DFT results

r²SCAN predicts that Y₃NiIn₃Ga₂ (space group #189) has an unscreened free-carrier plasma energy ħω_p of 2.44 eV, a lowest plasmon energy of 13.31 eV, a −ε_1/ε_2 at 633 nm of 0.02, a solar absorptivity of the opaque material of 46 %, a visible light transmission (VLT) through a 10 nm film of 24 % and a hyperbolic spectral bandwidth Δ(ħω) of 0.00 eV.

r²SCAN predicts that SrPdIn₃ (space group #107) has an unscreened free-carrier plasma energy ħω_p of 5.71 eV, a minimum unscreened plasma energy over polarizations of 5.50 eV, a lowest plasmon energy of 10.84 eV, a −ε_1/ε_2 at 633 nm of 1.2, a solar absorptivity of the opaque material of 33 % and a visible light transmission (VLT) through a 10 nm film of 41 %.

r²SCAN gives ZrCoIrGa (space group F-43m) an unscreened free-carrier plasma energy ħω_p of 3.23 eV, a lowest plasmon energy of 15.83 eV, a solar absorptivity of the opaque material of 54 %, a visible light transmission (VLT) through a 10 nm film of 27 % and an average interband ε₂ between 800 and 2500 nm of 20.

r²SCAN gives CaRh₃ZnGa (space group #187) an unscreened free-carrier plasma energy ħω_p of 4.44 eV, a minimum unscreened plasma energy over polarizations of 3.46 eV, a lowest plasmon energy of 11.23 eV, a −ε_1/ε_2 at 633 nm of 0.91, a solar absorptivity of the opaque material of 33 % and a visible light transmission (VLT) through a 10 nm film of 32 %.

r²SCAN predicts that Ni₄AlSi (space group #12) has an unscreened free-carrier plasma energy ħω_p of 5.80 eV, a minimum unscreened plasma energy over polarizations of 5.49 eV, a lowest plasmon energy of 18.94 eV, a −ε_1/ε_2 at 633 nm of 0.47, a solar absorptivity of the opaque material of 38 % and a visible light transmission (VLT) through a 10 nm film of 40 %.

r²SCAN predicts that GaRh₅S₈ (space group #216) has an unscreened free-carrier plasma energy ħω_p of 0.96 eV, a lowest plasmon energy of 21.27 eV, a solar absorptivity of the opaque material of 56 %, a visible light transmission (VLT) through a 10 nm film of 30 % and an average interband ε₂ between 800 and 2500 nm of 12.

r²SCAN predicts that Mg₃Rh₅Si₆ (space group #59) has an unscreened free-carrier plasma energy ħω_p of 3.71 eV, a minimum unscreened plasma energy over polarizations of 1.36 eV, a lowest plasmon energy of 19.60 eV, a −ε_1/ε_2 at 633 nm of 0.20, a solar absorptivity of the opaque material of 42 % and a visible light transmission (VLT) through a 10 nm film of 31 %.

r²SCAN predicts that La₂YScS₄ (space group #10) has an unscreened free-carrier plasma energy ħω_p of 5.16 eV, a minimum unscreened plasma energy over polarizations of 5.02 eV, a lowest plasmon energy of 12.23 eV, a −ε_1/ε_2 at 633 nm of 1.9, a solar absorptivity of the opaque material of 33 % and a visible light transmission (VLT) through a 10 nm film of 76 %.

r²SCAN gives NiSn (space group #55) an unscreened free-carrier plasma energy ħω_p of 4.35 eV, a minimum unscreened plasma energy over polarizations of 2.82 eV, a lowest plasmon energy of 15.61 eV, a −ε_1/ε_2 at 633 nm of 0.08, a solar absorptivity of the opaque material of 43 % and a visible light transmission (VLT) through a 10 nm film of 30 %.

r²SCAN gives Tb2MgPd2 (space group P4/mbm) an unscreened free-carrier plasma energy ħω_p of 3.85 eV, a minimum unscreened plasma energy over polarizations of 3.32 eV, a lowest plasmon energy of 11.17 eV, a −ε_1/ε_2 at 633 nm of 0.41, a solar absorptivity of the opaque material of 38 % and a visible light transmission (VLT) through a 10 nm film of 33 %.

r²SCAN gives Rh2NiGa (space group P4/mmm) an unscreened free-carrier plasma energy ħω_p of 4.38 eV, a minimum unscreened plasma energy over polarizations of 4.14 eV, a lowest plasmon energy of 16.54 eV, a −ε_1/ε_2 at 633 nm of 0.02, a solar absorptivity of the opaque material of 40 % and a visible light transmission (VLT) through a 10 nm film of 18 %.

r²SCAN gives Ru₂Rh₂Pt (space group #164) an unscreened free-carrier plasma energy ħω_p of 7.11 eV, a minimum unscreened plasma energy over polarizations of 4.98 eV, a −ε_1/ε_2 at 633 nm of 0.58, a solar absorptivity of the opaque material of 22 %, a visible light transmission (VLT) through a 10 nm film of 8 % and a hyperbolic spectral bandwidth Δ(ħω) of 0.00 eV.